{"formula": "KCsC8", "sg": "#164", "case": "(0001)-oriented surface", "xc": "r2SCAN+rVV10", "E_surf [J/m^2]": 0.13}
{"formula": "Ge3SiO8", "sg": "#14", "case": "(101)-oriented surface", "xc": "DFT-r2SCAN", "E_surf [J/m^2]": 1.19}
{"formula": "MoPt2-type Pt2W", "case": "(051)-oriented surface", "xc": "DFT-PBEsol", "E_surf [J/m^2]": 2.81}
{"formula": "MoW2Ta", "sg": "#71", "case": "(001)-oriented surface", "xc": "DFT-r2SCAN", "E_surf [J/m^2]": 3.26}
{"formula": "Bi2PdO4", "sg": "P4/ncc", "case": "(102) surface", "xc": "DFT-r2SCAN", "E_surf [J/m^2]": 0.64}
{"formula": "SnCdAg2S4", "sg": "#6", "case": "(102)-oriented surface", "xc": "r2SCAN+rVV10", "remark": "perhaps lowered by a distortion", "E_surf [J/m^2]": 0.42}
{"formula": "CuKSe2", "sg": "#127", "case": "(201)-oriented surface", "xc": "DFT-r2SCAN", "E_surf [J/m^2]": 0.21}
{"formula": "GaFe3B4", "sg": "#47", "case": "(001)-oriented surface", "xc": "DFT-r2SCAN", "E_surf [J/m^2]": 1.44}
{"formula": "PtBeBr6", "sg": "#8", "case": "(13-1)-oriented surface", "xc": "DFT-r2SCAN", "E_surf [J/m^2]": 0.09}
{"formula": "O3-TiNaO2", "sg": "#166", "case": "(10-14)-oriented surface", "xc": "DFT (LDA)", "E_surf [J/m^2]": 0.84}
{"formula": "Zr3Pt2CuInSn2", "sg": "Imm2", "case": "(130) surface", "xc": "DFT-r2SCAN", "E_surf [J/m^2]": 1.86}
{"formula": "CaRhGe3", "sg": "Pm-3n", "case": "(211) surface", "xc": "DFT-PBEsol", "E_surf [J/m^2]": 1.12}
{"formula": "AgHF2", "sg": "P4/mbm", "case": "(001) surface", "xc": "DFT-r2SCAN", "E_surf [J/m^2]": 0.27}
{"formula": "Pd4Pb", "sg": "R-3m", "case": "(0001) surface", "xc": "DFT-r2SCAN", "E_surf [J/m^2]": 1.00}
{"formula": "AlCoSi", "sg": "#216", "case": "(210)-oriented surface, spin polarization neglected", "xc": "DFT-r2SCAN", "E_surf [J/m^2]": 1.89}
{"formula": "Re5WSc3", "sg": "#193", "case": "(11-22)-oriented surface", "xc": "DFT-r2SCAN", "E_surf [J/m^2]": 2.82}
{"formula": "CaCdS2", "sg": "R-3m", "case": "(10-14) surface", "xc": "r2SCAN+rVV10", "E_surf [J/m^2]": 0.57}
{"formula": "Re5ZrSc2", "sg": "#166", "case": "(02-21)-oriented surface", "xc": "DFT-r2SCAN", "E_surf [J/m^2]": 2.72}
{"formula": "Cr4FeZnO8", "sg": "#216", "case": "(110)-oriented surface", "xc": "DFT-r2SCAN", "E_surf [J/m^2]": 1.62}
{"formula": "TiRb4O4", "sg": "#2", "case": "(10-1)-oriented surface", "xc": "DFT-r2SCAN", "E_surf [J/m^2]": 0.27}
{"formula": "Gd3K3O5NH", "sg": "#8", "case": "(131)-oriented surface", "xc": "DFT-r2SCAN", "E_surf [J/m^2]": 0.55}
{"formula": "CdSr2S3", "sg": "#164", "case": "(01-12)-oriented surface", "xc": "DFT-r2SCAN", "E_surf [J/m^2]": 0.40}
{"formula": "Al2CuPN4", "sg": "#26", "case": "(010)-oriented surface", "xc": "DFT-r2SCAN", "remark": "may be polar", "E_surf [J/m^2]": 2.35}
{"formula": "InTi2B2", "sg": "#187", "case": "(0001)-oriented surface", "xc": "DFT-r2SCAN", "E_surf [J/m^2]": 1.83}
{"formula": "thulium(III) telluride (Tm2Te3)", "sg": "#70", "case": "(001)-oriented surface", "xc": "DFT-r2SCAN", "E_surf [J/m^2]": 0.41}
{"formula": "Y2BaTe4", "sg": "#62", "case": "(101)-oriented surface", "xc": "r2SCAN+rVV10", "E_surf [J/m^2]": 0.70}
{"formula": "Sr2La5O3N4", "sg": "I4/mmm", "case": "(001) surface", "xc": "r2SCAN+rVV10", "E_surf [J/m^2]": 0.72}
{"formula": "Li7MgBi", "sg": "P3m1", "case": "(10-10) surface", "xc": "r2SCAN+rVV10", "E_surf [J/m^2]": 0.61}
{"formula": "Sc5Ca2O9", "sg": "#12", "case": "(001)-oriented surface", "xc": "DFT-r2SCAN", "E_surf [J/m^2]": 1.37}
{"formula": "Sn6NbZr11", "sg": "#162", "case": "(11-22)-oriented surface", "xc": "DFT-r2SCAN", "E_surf [J/m^2]": 1.50}
{"formula": "InCuIr2Hf3Sb2", "sg": "#44", "case": "(031)-oriented surface", "xc": "DFT-PBEsol", "remark": "may be polar", "E_surf [J/m^2]": 1.75}
{"formula": "TaSr2LiO5", "sg": "#74", "case": "(110)-oriented surface", "xc": "DFT-r2SCAN", "E_surf [J/m^2]": 1.03}